Computed values

HSE06 at r²SCAN's lattice gives Ge on Y's site next to interstitial O in cubic Y2O3 (Ia-3) (charge +1, C1 symmetry) a length of the defect's O-O bond of 1.439 Å.
r²SCAN+rVV10 predicts that an O atom (bonded to O, and to Si of the surface) of intact adsorbed O2 on bare Si0.5Ge0.5(100), with buckled dimers (p(2×2)) (coverage 0.82 per nm²) (remark: one random arrangement of the alloy; at best metastable, as a reacted form is lower) has a d(O–O) of 1.49 Å, an adsorbate–surface O–Si bond length of 1.71 Å and a vertical distance above the highest heavy atom of the adsorbate-free surface of 1.1 Å.